First-principles data

CoPd₂ZrO₆ [C2/m, No. 12]; r2SCAN+U; atomic volume: 11.4 Å³ per atom
MgAl₃GeN₅ [Pc, No. 7]; r²SCAN; atomic volume: 10.9 Å³ per atom
Zr₂Mn₃Ga [P6₃/mmc, No. 194]; PBEsol; atomic volume: 14.3 Å³ per atom
Li₆Mn₂ON₂S [R3m, No. 160]; r²SCAN; atomic volume: 10.8 Å³ per atom
NdNi₂SbO₆ [C2/m, No. 12]; r2SCAN+U+rVV10; atomic volume: 12.6 Å³ per atom
FeNi₄Sn₄ [P6₃/mmc, No. 194]; r²SCAN; atomic volume: 16.2 Å³ per atom
Fe₂Ru₃Al [Cmmm, No. 65]; r²SCAN; atomic volume: 13.1 Å³ per atom
IrV₂O₆ [P4₂/mnm, No. 136]; r²SCAN; atomic volume: 10.0 Å³ per atom